DFT results

r²SCAN predicts that hexagonal YbAgPb (space group P6̄2m, no. 189) has a formation energy per atom of -0.42 eV/atom.
r2SCAN+rVV10 predicts that barium monoferrite (BaFe₂S₄) has a V/N of 22.2 Å³ per atom.
r²SCAN gives hexagonal Zr₆CuBi₂ (space group P6̄2m, no. 189) a net spin moment of 0.00 μ_B/atom.
r2SCAN+rVV10 gives hexagonal CsNb₂ReSe₆ (space group P6̄, no. 174) a net spin moment of 0.00 μ_B/atom.
GGA-PBE gives cubic PtGaAl (space group F4̄3m, no. 216) (wavelength: 800, thickness: 10) a C* (CIE L*C*h) of 45, a solar absorptance of a flat surface of 24 %, a T_vis (10 nm film) of 59 % and a width of the hyperbolic energy window of 0.00 eV.
GGA-PBEsol gives orthorhombic MgZnGa (space group Imm2, no. 44) a formation energy per atom of -0.05 eV/atom.
r2SCAN, of the electrons alone, at long wavelengths gives Ruddlesden-Popper Rb₃Cd₂Cl₇ a birefringence δ of 0.017 and a n of 1.680.
r2SCAN+rVV10 predicts that orthorhombic Zn₂H₃(BF₄) (space group Pmn2₁, no. 31) has a formation energy per atom of -1.57 eV/atom.
GW (G₀W₀@r2SCAN) gives LiScSe2 (space group R-3m) (start: r²SCAN) a theoretical bandgap energy of 2.61 eV.
evGW0 gives tetragonal Ca₃PbSe₄ (space group I4/mmm, no. 139) a theoretical bandgap energy of 2.46 eV.
r2SCAN+D4 gives trigonal Y₂O₂(CN₂) (space group P3̄m1, no. 164) a theoretical bandgap energy of 4.38 eV.
r²SCAN predicts that CaLa2SnO6 (space group P21/c) has a net spin moment of 0.00 μ_B/atom.